Computed values

[HISS] V_O–H pair near the SiO2/GaN heterointerface on the polar faces, amorphous SiO2 on GaN(0001) (Ga face), interface no. 1, 1.2 Å from the interface into the SiO2 (remark: one site in one model; the passivant doesn't stay bonded at the defect; includes a wider rearrangement of the stack; the same calculation in HSE06 missed its lab check): E_t − E_v (+3/+1), GaN = 2.03 eV
[HISS] O vacancy plus H close to the interface between Al2O3 and the (0001) face of GaN, amorphous Al2O3 on GaN(0001) (Ga face), interface no. 1, 1.1 Å from the interface into the Al2O3 (remark: one site in one model; a metastable level in HSE06; includes a wider rearrangement of the stack; its depth differs with its charge; the same calculation in HSE06 missed its lab check): E_t − E_v (0/-1), GaN = 3.36 eV